Computed values

the gas-phase DEA reaction GeHBr2 + e⁻ → GeBr2 + H⁻ was studied in ωB97M-V//ωB97X-D3(BJ) (remark: not checked against measurements), where its thermochemical threshold E_th(0 K) equals 0.55 eV. Within detailed balance with unit sticking on optB88-vdW//rev-vdW-DF2, TiI3 adsorbed on Al-terminated Al3Ti(110) (remark: the same calculation in rev-vdW-DF2 missed its lab check on binding energies) is found to have a log10 of the thermal desorption rate constant k_des in s⁻¹ at 200 °C of -13.0, a log10 of the thermal desorption rate constant k_des in s⁻¹ at 300 °C of -7.7 and a log10 of the thermal desorption rate constant k_des in s⁻¹ at 400 °C of -3.9. Within ωB97M-V//ωB97X-D3(BJ), gaseous CF3OCF2 (remark: not checked against measurements) is found to have an adiabatic IE of 8.02 eV. Within r2SCAN, diffusion of interstitial Ag in beta-N4Si3 (path: the lowest for long-range travel along one line, charge 0) (remark: the supercell may bias an open shell's anisotropy; not checked against measurements) is found to have a lowest principal component of the activation elastic dipole tensor, transition state minus the orientation average of the ground state (positive if the crystal expands) of -0.8 eV, a middle eigenvalue of ΔP = P_saddle − ⟨P_ground state⟩, with ⟨ ⟩ the average over orientations (positive for lattice expansion) of 0.4 eV and a largest principal value of the saddle-point elastic dipole tensor relative to the orientationally averaged ground-state dipole tensor (positive for lattice expansion) of 0.4 eV. B_Si with an additional H near the a-SiO2/a-InGaZnO4 interface, model 2 (at a depth of 3.0 Å in amorphous SiO2 from interface 1) was studied in TASK (remark: one site in one model; one charge is only metastable; the same calculation in HSE06 missed its lab check), where its +1/0 CTL referenced to the VBM of amorphous InGaZnO4 equals -2.38 eV. Within r²SCAN with a full core hole, an O atom (neighbours Ga at 1.85 Å (which has 4 O), In at 2.10 Å (5 O), In at 2.14 Å (5 O)) in amorphous-phase InGaZnO4 (pristine structure from quench run 4, 1 eV line broadening, absolute energy scale set by the measured peak of ZnO) (remark: such values missed their lab check; a learned potential made the glass) is found to have an oxygen K-edge XAS onset (0.25 Mb cross-section threshold) of 531.98 eV, a centroid energy of the O K-edge absorption spectrum between 528 and 548 eV of 538.19 eV, a photon energy of the 1st of 2 absorption maxima at the oxygen K edge of 534.6 eV and an energy position of oxygen K-edge XANES peak 2 of 2 of 535.8 eV. A W dopant on a Sc site (W_{Sc}) in ordered Sc0.125Al0.875N (space group Cm, #8) (alloy with ordered site occupancies) was studied in r²SCAN with HSE06 band edges, where its ZPL (e⁻ capture at q = +2) equals 2.73 eV, its structural relaxation energy after a defect of charge +2 captures an electron equals 0.67 eV, its mean phonon energy ħω for electron capture at q = +2 equals 93 meV, its S (Huang–Rhys, lower bound) for e⁻ capture at q = +2 equals 7.2, its classical nonradiative multiphonon (NMP) barrier for electron capture in charge state +2 equals 1.58 eV and its emission bandwidth at 300 K for electron capture by a center of charge +2 equals 0.61 eV. solid Ir(C6H10)(C5H5) (C6H10 has SMILES C=CCCC=C) (molecular crystal, space group Pc, 2 formula units per primitive cell, hypothetical packing copied from the Co analogue, an ordered model of a disordered crystal) was studied in r²SCAN+rVV10//rev-vdW-DF2 (remark: the same calculation in rev-vdW-DF2 missed its lab check on differences between like compounds), where its electronic sublimation energy (no vibrational corrections) equals 95.1 kJ mol⁻¹ and its heat of sublimation at 298 K (approximated as static energy − 2RT) equals 90.1 kJ mol⁻¹. Within RPBE-D3//r²SCAN+rVV10, atomic O adsorbed on hydroxylated wurtzite ZnO(10-10), with 3.0 terminal OH, 3.0 bridging OH and 3.0 H2O per nm² (adsorbate surface density 0.75 × 10¹⁸ m⁻²) (remark: not checked against measurements; at best metastable, as a reacted form is lower in r2SCAN+rVV10; a bond of the surface opens) is found to have an electronic adsorption energy ΔE_ads, exothermic negative of -1.71 eV and an adsorption energy per half O2 molecule consumed, free O2 as reference of 1.19 eV. Within DD-PBE0 on HSE06 geometries, Al on Si's site next to In on Si's site in diamond cubic Si (space group Fd-3m) (charge -1, spin 1/2, about C3v symmetry, nucleus: Si with 3 Si at 2.34 to 2.35 Å and 1 Al at 2.39 Å, 2.39 Å from the atom with the most spin, mean of 3 alike) is found to have an integrated spin magnetization in the atom's Voronoi volume of 0.026 electrons. gas-phase ligand exchange between CrO2Cl2 and Si2H6 to form CrH(O)2Cl and SiH3SiH2Cl was studied in transition-state theory with Eckart tunneling on ωB97M-V//ωB97X-D3(BJ) (remark: not checked against measurements), where its common logarithm of the high-pressure limiting rate coefficient in cm³ molecule⁻¹ s⁻¹ at 100 °C equals -28.1, its common logarithm of the high-pressure limiting rate coefficient in cm³ molecule⁻¹ s⁻¹ at 200 °C equals -25.2, its common logarithm of the high-pressure limiting rate coefficient in cm³ molecule⁻¹ s⁻¹ at 300 °C equals -23.2 and its common logarithm of the high-pressure limiting rate coefficient in cm³ molecule⁻¹ s⁻¹ at 400 °C equals -21.9. thermal NiSi ALD on Ni/Si-terminated NiSi(111) using Ni(iPr-dad)2/SiH3N(CH3)2 cycles (doses: 10 Pa for 2 s then 100 Pa for 10 s, with 5 s purges, iPr-dad: 1,4-diisopropyl-1,4-diazabutadiene) was studied in a mean-field microkinetic model on optB88-vdW//rev-vdW-DF2 (worse than guessing on published processes) (remark: this model missed its lab check; growth from the precursor alone may be false; the model has no sink for the precursor's carbon, so any that stays limits growth; no growth of NiSi, with solid Si3N4 favoured; that may be false, as this functional puts deposition too far uphill), where its net per-cycle Ni growth at 100 °C equals 0.00 atoms/nm², its net per-cycle Si growth at 100 °C equals 0.00 atoms/nm², its net per-cycle Ni growth at 200 °C equals 0.00 atoms/nm² and its net per-cycle Si growth at 200 °C equals 0.00 atoms/nm². Within r2SCAN, N on O's site in amorphous Ga2O3 (charge +1, as N bonded to an O, with O bonded to Ga at 1.84 Å, and N bonded to Ga at 1.82 Å, Ga at 1.88 Å) (remark: a learned potential made the glass) is found to have an O-N bond length of 1.484 Å, a highest harmonic LVM wavenumber of the defect in a rigid host of 897 cm^-1, a Bader partial charge on that oxygen of -0.89 e and a Bader partial charge on that nitrogen of -0.96 e. Within HSE06, an Al atom (bonded to 4 O at 1.70 to 1.85 Å; 0.6 Å into the amorphous HfO2 from the SiO2/HfO2 interface nearest the channel's upper face) in a stack of HfO2/SiO2 doped with Al on (001)-oriented Si (remark: one small model of the interface) is found to have a q_Al (IAO, ground state) of 1.31 e. Within transition-state theory on rev-vdW-DF2//r²SCAN+rVV10, the reaction Hf(OtBu)4 → C16H35HfO4* + H* (by C-H scission; Hf(OtBu)4 = tetrakis(tert-butoxo)hafnium) at a full inhibitor layer of acetylacetone (enol) (bound by Hacac → C5H7O2* + ½ H2; 2.7 per nm²) on bare tungsten(110) (A = 1.48 nm², P = 10 Pa) (remark: not checked against measurements; assumes that the H is carried off; with estimated vibrations) is found to have a base-10 logarithm of the per-site net rate in s⁻¹ at 150 °C, assuming no competing reactions of -30.0, a base-10 logarithm of the per-site net rate in s⁻¹ at 250 °C, assuming no competing reactions of -25.8 and a base-10 logarithm of the per-site net rate in s⁻¹ at 350 °C, assuming no competing reactions of -22.9. Within B2GP-PLYP-D3(BJ)//ωB97X-D3(BJ), the gas-phase dissociative electron attachment e⁻ + Ni(acac) → Ni + acac⁻ (acac: acetylacetonato) (remark: not checked against measurements) is found to have a thermochemical threshold E_th(0 K) of 1.36 eV. The reaction Si-O + HCl → Si-Cl + H-O of one molecule with one Si-O bond in low-k organosilicate glass (SiCOH) with a 1:1 CH3:Si ratio (Si22C22O33H66 supercell) (at one 1.64 Å bond picked for a low transition state, with the attacked Si bonded to O at 1.61, O at 1.64, O at 1.64 and C at 1.84 Å, and the leaving O to 2 Si at an angle of 127° to the bond, before the molecule comes) was studied in r²SCAN+rVV10 (remark: the glass is a bond-switching model), where its attacked-Si Bader charge equals 3.15 e and its AIM charge on the departing oxygen atom equals -1.64 e. O_i near the a-HfO2/a-InGaZn4O7 interface (7.1 Å into the amorphous InGaZn4O7 from interface 1, bonded to 1 In + 1 O + 1 Zn at charge 0, bonded to 1 Ga + 1 In + 1 Zn at charge -2, Fermi level at the VBM of amorphous InGaZn4O7, against O2 molecules) was studied in HSE06 (remark: one site in one model; the defect moves or rebonds away from this site; not converged with the cell's size; not checked against measurements), where its defect formation energy in charge state -2 equals 4.25 eV. Within RPBE//rev-vdW-DF2, the step in which adsorbed CHCHC(CC)CHCHCC and adsorbed O react to give adsorbed CCHC(CC)CHCHCC and adsorbed OH on Ru(0001) is found to have an E_TS − E_IS, with the reactants adsorbed separately as the initial state of 1.36 eV. Within B2GP-PLYP-D3(BJ)//ωB97X-D3(BJ), gaseous Fe(C2Me2)(CO)3 (name: (2-butyne)tricarbonyliron) (remark: not checked against measurements; the double hybrid and the other functionals disagree) is found to have an IP_vert of 8.94 eV. Within RPBE//r²SCAN+rVV10, a neutral Sn atom on Ga's site in H-covered GaN(0001)-2×2 with N adatoms (1.05 nm² cell) (remark: r2SCAN+rVV10 missed its lab check; the dopant has lost some of that site's bonds; the polar slab has an unscreened field) is found to have a total-energy difference E_3 − E_5 for segregation from the fifth to the third atomic layer of -0.88 eV. An O atom (bonded to 2 In and 1 Ga at 1.84 to 2.14 Å) in amorphous mixed oxide of indium, gallium and zinc in the atomic proportions 3:1:2 (defect-free, melt-quenched sample 2) was studied in r²SCAN with semicore states (remark: such values missed their lab check; a learned potential made the glass), where its C_Q(¹⁷O) equals 5.08 MHz. (Al + Mo)-doped rutile TiO2 (8-f.u. cell, Ti sites substituted with 2 Al and 1 Mo) (most stable arrangement identified, unstressed, Imm2 (No. 44)) was studied in PBEsol (remark: not checked against measurements), where its lowest non-acoustic phonon frequency at the gamma point (24-atom cell, LO-TO splitting omitted) equals 84 cm^-1 and its highest optic-mode wavenumber at the Brillouin-zone centre (cell of 24 atoms, LO–TO splitting omitted) equals 862 cm^-1. Within PBEsol, Mo substituting for Sc at the Σ5 (310)[001] symmetric tilt grain boundary in L12 Al3Sc (one solute atom per 1.06 nm²) (remark: not checked against measurements) is found to have a Δ(2γ_int) per solute atom in the Rice-Wang model, solute at its most stable site on either fracture surface (negative = embrittling) of 0.13 eV. Within HSE06 on r²SCAN geometries, an O atom (bonded to 3 In; to 4 In without the defect; 2.44 Å from the defect) at an O vacancy holding one H (charge -1; as H on metal; the missing O was bonded to 3 In and 1 Ga; nearest metals Ga at 1.4 Å, In at 2.0 Å, In at 2.5 Å, In at 3.6 Å and Ga at 3.9 Å) in amorphous mixed oxide of indium, gallium and zinc in the atomic proportions 3:1:1 (remark: such values missed their lab check; a learned potential made the glass; metals trap two of the electrons, and in HSE06 such forms are almost never as stable as charge +1) is found to have a C_Q(¹⁷O) of 2.08 MHz. Within DD-r²SCAN, an Ag dopant on a Ga site (Ag_{Ga}) in GaN (ground-state configuration in each charge state) (remark: not checked against measurements) is found to have a (1−/2−) double acceptor level above the valence band of 2.16 eV, a pressure coefficient of the (-1/-2) charge transition level with respect to the valence band edge of 10 meV/GPa and a ∂(E_CBM − ε(-1/-2))/∂P of 27 meV/GPa. A Si dopant on a B site (Si_{B}) in hexagonal BN was studied in HSE06 (remark: a charge may not be stable; this method missed its lab check on levels), where its ZPL position for hole capture by a center of charge 0 equals 3.67 eV, its Franck–Condon shift for hole capture at charge 0 equals 1.96 eV, its avg. phonon energy (h⁺ capture at q = 0) equals 63 meV, its lower bound to the Huang-Rhys S factor for hole capture at a centre in charge state 0 equals 31.0, its classical hole capture barrier (q = 0) equals 0.37 eV and its emission peak energy for radiative hole capture in charge state 0 equals 1.71 eV. Within r²SCAN molecular dynamics, the recoil ejection of F from the surface of fluorinated monoclinic HfO2(-111), with 18.3 F per nm² (kick along the outward normal to the F atom, which has 2 F-Hf bonds to the surface and lies 0.78 Å below the highest atom, 1.31 nm² cell at 0 K) (remark: not checked against measurements) is found to have an outward kinetic energy of the emitted fluorine atom far from the surface, estimated for a recoil of 8.674 eV of 0.48 eV and an outward kinetic energy of the emitted fluorine atom far from the surface, estimated for a recoil of 10.46 eV of 2.37 eV. Within r2SCAN, the W vacancy (V_{W}) in 2H-Se2W (2H polytype, experimental lattice constants, charge state 0) (remark: the ground state's spin is unsure) is found to have a ⟨q_Bader⟩ over 6 Se atoms at 2.5 Å from the defect centre of -0.47 e, a ⟨q_Bader⟩ over 6 W atoms at 3.3 Å from the defect centre of 1.17 e and a ⟨q_Bader⟩ over 4 Se atoms at 4.1 Å from the defect centre of -0.54 e. Within rev-vdW-DF2 on r²SCAN+rVV10 geometries, lone Pt atom on a free-standing 1H-MoS2 sheet, one layer thick, with Re substituting for one Mo (remark: the same calculation in r2SCAN+rVV10 missed its lab check; the top is a crossing of two electronic states) is found to have a relative energy of the permeation transition state (reference: isolated atom) of 0.62 eV and an energy relative to an adatom on the pristine sheet at the transition state for passing through of 3.71 eV. Diffusion of interstitial Br in Al2Cu (space group I4/mcm, #140) (Br adjacent to 4 Al and 4 Cu at the highest saddle of the three-dimensional diffusion path, with host Al shifted out of lattice positions) was studied in r2SCAN, where its net Bader charge of bromine equals -0.84 e and its QTAIM atomic basin volume of Br equals 21.3 Å3. the gas-phase reaction InH3(PH3) → InH3 + PH3 was studied in a collision-limit estimate on ωB97M(2)//PBE0-D3(BJ) (remark: not checked against measurements), where its log10 of the upper-bound first-order rate constant (s⁻¹) in the high-pressure limit at 200 °C equals 11.3, its log10 of the upper-bound first-order rate constant (s⁻¹) in the high-pressure limit at 300 °C equals 12.1 and its log10 of the upper-bound first-order rate constant (s⁻¹) in the high-pressure limit at 400 °C equals 12.6.